[r²SCAN] Mg2Zn5O7 [R3m, #160], +0.5% equibiaxial strain in (10-10): calculated band gap = 1.45 eV